The band of the O-H stretch of weakly hydrogen-bonded OH bonded to Si (one mode per cell) at the reacting site before the step O-HfCl3* + iPrOH → O-HfCl2(OiPr)* + HCl (earlier: HfCl4 binds at O-H and loses Cl as HCl) on α-cristobalite SiO2(101) with 4.9 single silanols per nm² (1.6 nm² cell) was studied in DFT (PBEsol) (remark: such values missed their lab check in r2SCAN+rVV10), where its harmonic wavenumber equals 3611 cm-1.
Within r²SCAN+rVV10, the etch step CF3I(g) → CF3 (on 1 O) + I (on 1 Al), with the surface's O-Al and O-Al formed (CF3I breaking its C-I bond) on clean alpha-Al2O3 (0001) (simulation box with 1.37 nm² in-plane area) is found to have a zero-point correction to the adsorption energy before reaction of 0.01 eV and a zero-point correction to the reaction energy (from the separated reactants to the product) of 0.05 eV.
Within DFT (PBEsol), hexagonal TiSi2 (space group P6_222) (C40-type structure, fully relaxed shear deformation in the (0001)[01-10] system) (remark: not checked against measurements) is found to have an engineering shear strain at the peak stress of 24.5 %.
The band of the O-H stretch of hydrogen-bonded OH bonded to two Hf (the highest in wavenumber of 3 such; one mode per cell) at the reacting site before the step O-H* + (O)2HfCl2* → (O)3HfCl* + HCl (earlier: HfCl4 binds at O-H and loses Cl as HCl, then the grafted group loses Cl as HCl to another O-H; one surface proton had also moved) on OH-terminated monoclinic HfO2(001) (7.6 bridging OH nm⁻²) (computational cell 1.1 nm² in area) was studied in rev-vdW-DF2 (remark: not checked against measurements), where its infrared intensity (per cell, field normal to the surface) equals 1.9 km/mol.